{"compound": "baddeleyite (zirconium(IV) oxide)", "system": "migration of the Ge_Zr–V_Zr pair, path: the lowest for long-range travel along one line, charge -4", "method": "PBEsol", "remark": "a rival form or path lies close; not checked against measurements", "migration volume ΔV_m = ∂E_m/∂P [Å^3]": -5.6, "biaxial strain sensitivity of the activation energy for migration, (001) plane, tension positive [meV/%]": 219, "strain derivative of the migration barrier for uniaxial stress along [100] (tensile strain positive) [meV/%]": 128}
{"compound": "α-quartz silicon(IV) oxide", "space_group": "P3221", "system": "Au_i diffusion, path: the lowest for long-range travel along one line, charge +1", "method": "r2SCAN", "remark": "a rival form or path lies close; not checked against measurements", "migration volume ΔV_m = ∂E_m/∂P [Å^3]": 5.4, "biaxial strain sensitivity of the activation energy for migration, (001) plane, tension positive [meV/%]": -27, "minimum strain derivative of the migration barrier over orientations, uniaxial stress along [100] (tensile strain positive) [meV/%]": -53, "maximum strain derivative of the migration barrier over orientations, uniaxial stress along [100] (tensile strain positive) [meV/%]": 27}